* intermetallic ZrPt₅Zn₄ (P4/mmm), (110) slab, thickness t = 8.2 Å: DFT-LDA DOS within ~0.2 eV of E_F 0.519 states/eV per atom
* intermetallic Hf₂ZrNi (P4/mmm), (110) slab, thickness t = 4.5 Å: HSE12 (remark: doubtful: it includes the strain energy of another functional's geometry) specific surface energy 1.58 J/m^2
* intermetallic Sc₄FeRh₃ (I4/mmm): GGA-PBEsol (remark: without LO-TO splitting) highest-frequency Γ mode without LO–TO splitting 333 cm^-1
* intermetallic Ta₅W₄Cu (P4/mmm), (110) slab, thickness t = 6.8 Å: HSE calculated E_gap 0.00 eV
* Ti3Si2 (P4/mbm): PET-OMAD-S (machine-learned potential) V/N 14.8 Å³ per atom
* intermetallic AgCu₃ (P4/mmm), (110) slab, thickness t = 11.4 Å: HSE (remark: doubtful: it includes the strain energy of another functional's geometry) specific surface energy 1.14 J/m^2
* yttrium indium telluride (Y₆InTe₅) (C2/m), neutral vacancy on the yttrium sublattice (site 1 of 2), 36-atom supercell, referenced to the pure elements: DFT-LDA (remark: doubtful: it includes the strain energy of another functional's geometry) E_form 1.66 eV
* intermetallic Ba₄Mg₂RhCu (P6̄m2), copper-site gold, site fraction 1/4: mBEEF DOS within ~0.4 eV of E_F 0.838 states/eV per atom
* hafnium aluminum germanide (Hf₂AlGe₄) (P4̄m2), hafnium-site zirconium, site fraction 1/8: r²SCAN substitution energy E_sub -0.39 eV
* CdN6 (C2): r²SCAN CBM effective mass 0.75 mₑ
* ordered In₀.₈Ga₀.₂As₀.₈Sb₀.₂ (Cm): GGA-PBEsol Θ_D (elastic) 239.8 K
* Ga₂Al₂N₃P (Pm): SevenNet-l3i5 (machine-learned potential) Hill shear modulus 58.16 GPa, modulus of elasticity (Hill average) 151.0 GPa, maximum phonon frequency at Γ (simulation cell) 667.1 cm^-1, mixing enthalpy with respect to Pm Al₄N₃P and Pm Ga₄N₃P 3.414 meV/atom, Poisson's ratio ν_H in the Hill approximation 0.298, empirical-model Hv 8.783 GPa
* ordered Hg₀.₄Zn₀.₆Se₀.₈Te₀.₂ (R3m), (010) slab, thickness t = 8.4 Å: GGA-PBEsol electron affinity χ 4.38 eV
* L12 AgPd₃, (111) slab, thickness t = 9.0 Å: r²SCAN DOS within ~0.2 eV of E_F 1.148 states/eV per atom
* FrLuS2, (11-20) film, about 8 Å thick (on the ordered crystal's own axes), with K for the outermost Fr: HISS calculated direct band gap 3.566 eV
* GaNb₄C₂P (P6̄m2): PET-OMAD-S (machine-learned potential) (remark: without LO-TO splitting) highest-frequency Γ mode without LO–TO splitting 624 cm^-1